When a nearest-neighbor C(O)–S(O) pair in monoclinic hafnium oxide (space group P2_1/c) (charge +1, spin 1/2, on the O site with 3 Hf at a mean 2.08 Å and the O site with 3 Hf at a mean 2.08 Å, about C1 symmetry, nucleus: O with 3 Hf at 2.04 to 2.16 Å, 3.93 Å from the atom with the most spin) is calculated with HSE, the ¹⁷O principal hyperfine coupling constant (smallest in magnitude) is -2.55 MHz, the intermediate-magnitude principal value of the ¹⁷O hyperfine tensor is -2.65 MHz, the largest-magnitude principal value of the ¹⁷O hyperfine tensor is -12.6 MHz and the core contribution to the ¹⁷O Fermi contact term is 2.71 MHz.